DFT results

Formula & Space group & System & Functional & Semilocal ionisation energy [eV] & Semilocal electron affinity [eV] \\
\hline
CsKBa4O5(001) slab & P2/m & - & r2SCAN+rVV10 & 1.30 & -0.13 \\
Hg(HF)(OH)F & P21 & (001) surface & r2SCAN+rVV10 & 7.08 & 4.89 \\